Simulation summary

Formula  Case  Method  Remark  Reaction energy for separately adsorbed reactants and products [eV]
Cl elimination from adsorbed SiH₂Cl₂ to adsorbed SiH₂Cl on Si-terminated IrSi(011) (lattice axes b < a < c) carrying 5.1 F/nm²  1.57 nm² surface supercell  rev-vdW-DF2  not checked against measurements; it may split as it lands  -0.38